Calculated properties

Q: What does r2SCAN meta-GGA give for the Ti_Al-O_i pair in RuAl (No. 221) (structure type: CsCl, supercell size: 108 sites)?
A: The Ti–O separation in the most stable configuration found is 1.92 Å.